1. Sn₄P₅N₃ (#146): LDA (remark: doubtful: it includes the strain energy of another functional's geometry) formation energy -0.01 eV/atom
2. FeAl (#62): r²SCAN (remark: doubtful) formation energy -0.21 eV/atom; vs expt.: FeAl (B2, Pm-3m): formation enthalpy = -50 kJ/mol